Crystal; Symmetry; Theory; E_form [eV atom⁻¹]; observed
dilithium molybdate; I-42d; r²SCAN+U; -2.23; Li2MoO4 (R-3): formation enthalpy -363.36 kcal/mol (298 K)
GeN; P63/mmc; r²SCAN+rVV10; 0.01; -